RPBE run on La₂AgZnSb₄ (No. 115), -2% biaxial strain in the (001) plane finished: volume = 27 Å³ per atom
CHGNet 0.3.0 (machine-learned potential) run on TcN (No. 194), +2.4% biaxial strain in the (0001) plane, other dimensions held finished: energy relative to the unstrained cell = 19.52 meV/atom, mean in-plane stress, positive in tension = 12.68 GPa
DFT (PBE) run on SnSiO4 (P21) finished: lattice constant a = 7.593 Å, lattice constant b = 7.587 Å, lattice constant c = 7.597 Å, density = 3.199 g/cm³, mean distance to the nearest neighbour = 1.744 Å, β of the conventional cell = 90.05 °
MACE-MPA-0+D3(BJ) (machine-learned potential) run on Pb₂LaTaO₆ (No. 148) (remark: without LO-TO splitting) finished: highest zone-center phonon = 731 cm⁻¹
r2SCAN meta-GGA run on Zn₃PBi (No. 47), at 16 GPa finished: volume = 18 Å³ per atom
DFT-LDA run on AuAlNBr (No. 160) (remark: doubtful: it includes the strain energy of another functional's geometry) finished: formation energy = 0.1 eV per atom
DFT (PBE) run on Li₂CuAs (No. 225), on the lattice of Li2CuSb finished: theoretical band gap = 0.0 eV
DFT (PBE) run on NbSi₃C₂Ge₂ (No. 156) (remark: doubtful: it includes the strain energy of another functional's geometry) finished: formation energy = 0.2 eV per atom
r2SCAN meta-GGA run on HfZrW₂Mo₂ (No. 44), at 6 GPa finished: volume = 18 Å³ per atom
SevenNet-l3i5 (machine-learned potential) run on LaBiSc₂O₆ (No. 121) finished: formation energy = -2.9 eV per atom
PBE0 run on pre-perovskite PbTiO₃ finished: theoretical band gap = 4.1 eV
DFT (PBE) run on KBrF₆ (No. 148) (remark: doubtful: it includes the strain energy of another functional's geometry) finished: formation energy = -1.6 eV per atom
DFT-LDA run on Al₂AsN (No. 123), -4.5% uniaxial strain along [100], other dimensions held (remark: without LO-TO splitting) finished: highest zone-center phonon = 502 cm⁻¹
PET-OMat-S (machine-learned potential) run on HfZr₂TiN₄ (No. 12) finished: formation energy = -1.8 eV per atom
MACE-MPA-0 (machine-learned potential) run on GeSb₂Te₄ (No. 119), at 2 GPa finished: volume = 31 Å³ per atom
PBE+D3(BJ) run on GaIn₃O₆ (No. 6) finished: electron effective mass = 0.16 electron masses